When Pb2SrS3 [P-3m1] is calculated with DFT (PBEsol) (remark: without LO-TO splitting), the top optical phonon is 244 cm⁻¹.
When ordered In₀.₇₅Al₀.₂₅As₀.₂₅Sb₀.₇₅ [P3m1] is calculated with r2SCAN meta-GGA (remark: without LO-TO splitting), the top optical phonon is 312 cm⁻¹.
We ran HSE06 hybrid DFT on InKSTe [Cc] and found that its lowest optical phonon at the zone centre (negative if imaginary) is 39.21 cm⁻¹.
We ran PET-OMat-S (machine-learned potential) on the Pd-Rh compound PdRh₂ [I4/mmm] and found that its shear modulus (Hill average) is 98.40 GPa, its Young's modulus (Hill average) is 255.4 GPa, its elastic constant C11 is 357.1 GPa, its elastic constant C12 is 118.9 GPa, its elastic constant C13 is 163.2 GPa and its elastic constant C33 is 289.8 GPa.
We ran r2SCAN meta-GGA on ordered Hg₀.₂₅Zn₀.₇₅S₀.₂₅Te₀.₇₅ [P3m1] (+1.6% equibiaxial strain in (101̄0)) and found that its lowest optical phonon at the zone centre (negative if imaginary) is 23.22 cm⁻¹.
We ran DFT (PBEsol) on the Mo-Cr compound MoCr₇ [I4/mmm] (-2% equibiaxial strain in (001)) and found that its lowest optical phonon at the zone centre (negative if imaginary) is 186.1 cm⁻¹.
In the lab, Mo2N (phase not stated) shows a formation enthalpy of -19.5 kcal/mol (298 K). When Mo₂N (molybdenum nitride) [R3̄m] is calculated with DFT-LDA, the energy of formation is -0.55 eV per atom.
When ordered Mg₀.₅Cd₀.₅Se₀.₂₅Te₀.₇₅ [Fmm2] is calculated with DFT (PBEsol), the mean electron mass is 0.12 electron masses.